First-principles data

Within hybrid DFT (HSE06), a titanium-for-niobium substitution (TiNb) (14-fold site) in Nb6CP2 (C2/m) (site fraction 1/18) (remark: doubtful: it includes the strain energy of another functional's geometry) is found to have a substitution energy of -0.40 eV. The (10-10) face of Sn2Al3CoSc3 (P-62m) (film 12.0 angstroms in thickness) was studied in DFT-LDA, where its work function equals 3.99 eV. Within DFT (r2SCAN), TiNb3Ni4 (I4mm) is found to have a volume of 14.1 Å³/atom. Within DFT (r2SCAN), a hafnium-for-lutetium substitution (HfLu) in TaLu2YO7 (Cmcm) (site fraction 1/8) is found to have a net spin moment of the cell of 1 μB and a largest spin moment on one atom of 0.154 μB. Within DFT (r2SCAN), ZnAgSc4 (P4/mmm) is found to have a density of states within about 0.2 eV of the Fermi level of 1.471 states/eV per atom. Within hybrid DFT (HSE06), the (001) face of GaTi (I41/amd) (film 14.4 angstroms in thickness) is found to have a calculated band gap of 0.00 eV. Al substituting for As (4-fold site) in YCuAs2 (C2/m) (1 in 16) was studied in DFT (r2SCAN) (remark: doubtful: the cells may differ in a second way, such as a distortion that only some of them made, so their differences needn't come from the stated change), where its substitution energy equals 2.21 eV. Within MACE-MPA-0 (machine-learned potential), Sc3NiCu2 (Cmmm) is found to have a bulk modulus of 91 GPa. H2CoO2 (P-3m1) was studied in rev-vdW-DF2, where its volume equals 7.7 Å³/atom. Within DFT (PBEsol), the (11-20) face of SrBaLi2Sb2 (P-3m1) (film 12.1 angstroms in thickness) is found to have an electron affinity of 2.66 eV. Within DFT (PBEsol), the (010) face of Al6NiTi (C2/m) (film 3.9 angstroms in thickness) is found to have a density of states within about 0.2 eV of the Fermi level of 0.721 states/eV per atom, a spin polarisation near the Fermi level of 20.30 % and a largest spin moment on one atom of 0.621 μB. Cd4Ca3 (Immm) was studied in BEEF-vdW, where its volume equals 29.6 Å³/atom.